At the r²SCAN level, orthorhombic Hf3Ni (Cmcm, no. 63) shows a Fermi-level density of states of 1.10 per eV per atom. At the r²SCAN level, orthorhombic Sc2Zn3Ga3 (Pmmm, no. 47) shows a Fermi-level density of states of 0.38 per eV per atom. At the r²SCAN level, tetragonal YPd7As2 (I4/mmm, no. 139) shows a Fermi-level density of states of 0.46 per eV per atom. At the r²SCAN level, Ba2MgReO6 (Fm-3m) shows a Fermi-level density of states of 0.40 per eV per atom. According to r²SCAN, hexagonal La2Ni (P-62m, no. 189) has a Fermi-level density of states of 1.10 per eV per atom. At the r²SCAN level, cubic dysprosium monosulfide (Fm-3m, no. 225) shows a Fermi-level density of states of 0.42 per eV per atom. According to r²SCAN, orthorhombic TaNiSi (Pnma, no. 62) has a Fermi-level density of states of 0.53 per eV per atom. At the r²SCAN level, tetragonal La2PdPt4Sn3 (P-4m2, no. 115) shows a Fermi-level density of states of 0.60 per eV per atom. According to r²SCAN, orthorhombic Ho2CuGe6 (Amm2, no. 38) has a Fermi-level density of states of 0.21 per eV per atom. At the r²SCAN level, orthorhombic MgCuAg14 (Amm2, no. 38) shows a Fermi-level density of states of 0.29 per eV per atom. According to r²SCAN, orthorhombic CaPdIn3 (Pnma, no. 62) has a Fermi-level density of states of 0.33 per eV per atom. At the r²SCAN level, monoclinic Ti2Nb4Si3C3 (C2/c, no. 15) shows a Fermi-level density of states of 0.46 per eV per atom. At the r²SCAN level, tetragonal BaAu6Al (P4/mmm, no. 123) shows a Fermi-level density of states of 0.38 per eV per atom. At the r²SCAN level, orthorhombic YNiB4 (Pbam, no. 55) shows a Fermi-level density of states of 0.29 per eV per atom. According to r²SCAN, Co2Ir (Immm) has a Fermi-level density of states of 0.79 per eV per atom. According to r²SCAN, orthorhombic LaIrSi2 (Cmcm, no. 63) has a Fermi-level density of states of 0.46 per eV per atom.